Computed values

| Compound | Case | Theory | Remark | C_Q (e²qQ/h) of ¹⁷O [MHz] |
|---|---|---|---|---|
| low-density non-crystalline InGaZnO4 (mass density 4.75 g/cm³) | O atom (bonded to 2 In, 1 Ga and 1 Zn; 2.80 Å from the defect) at an O vacancy (charge +2; the missing O was bonded to 1 In and 3 Zn; nearest metals In at 2.0 Å, Zn at 2.0 Å, Zn at 2.3 Å, Zn at 3.1 Å and Zn at 3.2 Å) | HSE06 on r²SCAN geometries | such values missed their lab check; a learned potential made the glass | 3.04 |